[r2SCAN+SOC] Ag5Au (P4/mmm), (110) surface plane, d_slab = 8.2 Å (remark: doubtful: it includes the strain energy of another functional's geometry): surface energy = 1.06 J/m2
[PBEsol] rhombohedral europium oxyfluoride, (0001) surface plane, d_slab = 6.4 Å: surface energy = 1.03 J/m2
[HSE06] Zr3TaN2 (Cmcm), (010) surface, 11.0 Å film (remark: doubtful: it includes the strain energy of another functional's geometry): surface energy = 2.33 J/m2
[MACE-MPA-0 (machine-learned potential)] Cd2Dy (P6/mmm), (11-20) surface plane, d_slab = 7.4 Å: surface energy = 0.87 J/m2
[r2SCAN] AlLa3Mg (Cmcm), (001) surface plane, d_slab = 10.9 Å: surface energy = 0.77 J/m2
[BEEF-vdW] Cu3BiS4 (Pmn21), (010) surface, 13.0 Å film (remark: doubtful: it includes the strain energy of another functional's geometry): surface energy = 0.27 J/m2
[HISS+SOC] Pd2Al (Pnma), (100) surface, 5.4 Å film (remark: doubtful: it includes the strain energy of another functional's geometry): surface energy = 1.73 J/m2
[PET-MAD-S 1.6 (machine-learned potential)] In2AgSr (R-3m), (11-20) surface plane, d_slab = 9.3 Å: surface energy = 0.73 J/m2
[PBEsol] Cr2Hf3N5 (I4/mmm), (001) surface plane, d_slab = 10.9 Å: surface energy = 1.06 J/m2
[EAM (force field)] Pd4Ag (Immm), (110) surface, 9.0 Å film: surface energy = 1.38 J/m2
[PET-MAD-S 1.6 (machine-learned potential)] AgAuSb (F-43m), (110) surface plane, d_slab = 18.2 Å: surface energy = 0.49 J/m2
[r2SCAN] LiBaBi (P63/mmc), (11-20) surface, 9.9 Å film: surface energy = 0.63 J/m2
[HSE06] Na2CsH2F (Immm), (010) surface plane, d_slab = 4.6 Å: surface energy = 0.19 J/m2
[PET-OMAD-S (machine-learned potential)] Ta3Cu2Al3 (P3m1), (11-20) surface, 4.4 Å film: surface energy = 1.65 J/m2
[HISS+SOC] Cs3H2F (Immm), (001) surface plane, d_slab = 6.5 Å (remark: doubtful: it includes the strain energy of another functional's geometry): surface energy = 0.24 J/m2
[r2SCAN] B2NP (P-4m2), (100) surface plane, d_slab = 13.0 Å: surface energy = 1.13 J/m2